We ran scalar-relativistic LDA on an isolated pair of neutral Si and Cu atoms (lowest electronic state found, relative to the separate atoms) (remark: not checked against measurements) and found that its interaction potential at an internuclear distance of 0.2 Å is 7730.8 eV, its interaction potential at an internuclear distance of 0.25 Å is 4876.9 eV, its interaction potential at an internuclear distance of 0.3 Å is 3182.2 eV, its interaction potential at an internuclear distance of 0.35 Å is 2152.5 eV, its interaction potential at an internuclear distance of 0.4 Å is 1495.5 eV and its interaction potential at an internuclear distance of 0.45 Å is 1068.0 eV.
We ran HSE06 on r2SCAN+rVV10 geometries on a 5-layer stack of BN in Ab Bc Cb Ba Ab stacking (sites labeled bottom to top, uppercase for anions and lowercase for cations) (remark: not checked against measurements) and found that its CB edge position (M point) vs. top vacuum level is -0.991 eV, its wavefunction weight on layer 1 from the bottom at the conduction band edge Ec is 3 %, its wavefunction weight on layer 2 from the bottom at the conduction band edge Ec is 12 %, its wavefunction weight on layer 3 from the bottom at the conduction band edge Ec is 28 %, its wavefunction weight on layer 4 from the bottom at the conduction band edge Ec is 36 % and its wavefunction weight on layer 5 from the bottom at the conduction band edge Ec is 21 %.
When the gas-phase dissociative ionization e⁻ + SnCl3(NMe2) → SnCl2(NMe2)⁺ + Cl + 2 e⁻ is calculated with B2GP-PLYP-D3(BJ)//ωB97X-D3(BJ) (remark: not checked against measurements), the 0 K thermochemical threshold energy is 11.16 eV.
When interstitial Cl in amorphous In-Ga-Zn oxide (In:Ga:Zn = 2:1:2) (at a site where it rests at charge -1 as a chloride ion, with Cl bonded to Zn at 2.33 Å, In at 2.78 Å, Fermi level at the conduction band minimum, against ½Cl2) is calculated with DD-PBE0 (remark: a learned potential made the glass; not checked against measurements; one site in one model), the ΔEf (charge -1) is -1.44 eV.
We ran LDA on monoclinic (P21/c) HfO2 with Pb on 3.12% of the cation sites and compensating vacancies on 1.56% of the O sites (stress-free, one quasi-random Hf31PbO63 cell) (remark: not checked against measurements) and found that its theoretical energy band gap (counting any defect levels) is 2.94 eV.
When a Zn atom (with a share of the trapped electrons; neighbours O at 1.98, 2.04 and 2.19 Å; nearest metal Ga at 2.37 Å; 2.45 Å from the defect) at interstitial H (charge -1; as a hydroxyl; nearest metals Ga at 2.3 Å, Zn at 2.5 Å, Ga at 2.8 Å, Zn at 2.8 Å and Ga at 2.9 Å) in amorphous In-Ga-Zn oxide (In:Ga:Zn = 1:3:2) is calculated with r2SCAN (remark: a learned potential made the glass; metals trap two of the electrons, and in HSE06 such forms are almost never as stable as charge +1), the change in s-orbital occupation in the atomic sphere relative to the same atom in the defect-free structure is 0.08.
We ran r2SCAN with half a core hole on an O atom (neighbours Ga at 1.92 Å (which has 4 O), Zn at 2.03 Å (4 O), Zn at 2.07 Å (3 O), In at 2.12 Å (5 O); 2.48 Å from the defect) at an O vacancy (charge 0; the missing O was bonded to 2 In and 1 Zn; nearest metals Zn at 1.7 Å, In at 1.9 Å, In at 2.4 Å, Zn at 2.9 Å and Zn at 3.1 Å) in a-InGaZnO4 (cooling rate 270 K/ps) (broadening = 1 eV, energy calibrated to expt. ZnO peak) (remark: such values missed their lab check; a learned potential made the glass) and found that its leading-edge position of the O K-edge XAS at σ_abs = 0.25 Mb is 531.70 eV, its intensity-weighted mean energy of the O K-edge absorption (528–548 eV) is 538.47 eV and its O K-edge NEXAFS peak energy (sole peak) is 538.0 eV.
When the reaction PH3(g) + H* → PH2* + H2(g) (exchange with a surface group; the two bonds swap partners) at a surface Si atom on H-covered Si0.5Ge0.5(001)-2×1, strained to the lattice of Si (−2.0%) (2.36 nm² cell) is calculated with transition-state theory on r2SCAN+rVV10 (remark: not checked against measurements; one random arrangement of the alloy), the log10 of the reaction rate per free site in s⁻¹ from the gas at 1 Torr and 400 °C is -11.3, the log10 of the reaction rate per free site in s⁻¹ from the gas at 1 Torr and 600 °C is -7.9, the log10 of the reaction rate per free site in s⁻¹ from the gas at 1 Torr and 800 °C is -5.8 and the log10 of the reaction rate per free site in s⁻¹ from the gas at 1 Torr and 1000 °C is -4.3.